DFT results

When MgLu3O (Pm-3m) (+1% biaxial strain in the (111) plane) is calculated with HSE06, the theoretical electronic band gap is 0.00 eV.
When Sn5GeSi3C3 (Cm) (+2% biaxial strain in the (010) plane) is calculated with r²SCAN, the first-shell Si bond distance (max.) is 2.666 angstrom and the (010) out-of-plane strain is -0.998 %.
When KSbO2 (C2/c) is calculated with PBEsol, the theoretical electronic band gap is 1.85 eV.
When GeSi$_{9}$C$_{2}$ (Pmm2) is calculated with PBEsol, the electronic density of states near the Fermi level (within about 0.4 eV) is 0.074 states/eV per atom.